Simulation summary

PBEsol predicts that randomly placed F atoms on Rh sites in Rh (space group Fm-3m) (2.9 per 100 lattice sites) (remark: many defects may have changed form on relaxing) has a d_min(F–F) of 2.32 Å, a shortest F–Rh distance of 2.13 Å and a d_min(Rh–Rh) of 2.54 Å.